DFT results

rhombohedral GeTe, Cd(Ge) defect / HSE06 hybrid DFT / shortest Cd–Te bond length, q = 0 2.88 Å / magnitude of the Cd displacement from its lattice site for defect charge 0 0.06 Å